First-principles data

tetragonal Hf4CuAg [P4/mmm] / r²SCAN / average volume per atom 19.5 Å3/atom
Ti3PtN [I4/mcm] / r²SCAN / mean imaginary part of the interband dielectric function from 800 to 2500 nm 33
tetragonal BaFe2P2 [I4/mmm] / r²SCAN / average Bader charge of Ba 1.34 e / average Bader charge of Fe 0.54 e / average Bader charge of P -1.21 e
orthorhombic TiZnSn [Amm2] / r²SCAN / Bader volume averaged over Ti sites 12.5 Å³ / Bader volume averaged over Zn sites 16.5 Å³ / Bader volume averaged over Sn sites 24.1 Å³
YMg3Cu8 [R3m] / r²SCAN / K0 102 GPa
triclinic C2H18N18 [P-1] / r²SCAN+rVV10 / number of 2p electrons per carbon atom in filled states 2.1 / normalized first moment of the occupied C 2p projected density of states about the VBM -5.81 eV / number of 1s electrons per hydrogen atom in filled states 0.5 / normalized first moment of the occupied H 1s projected density of states about the VBM -6.32 eV / number of 2p electrons per nitrogen atom in filled states 3.5 / normalized first moment of the occupied N 2p projected density of states about the VBM -4.31 eV
trigonal BiFeSbO6 [P-3] / r²SCAN+U / average volume per atom 12.5 Å3/atom
tetragonal Rh2TiAl [I4/mmm] / r²SCAN / dNN(Rh–Al) 2.64 Å / dNN(Rh–Ti) 2.64 Å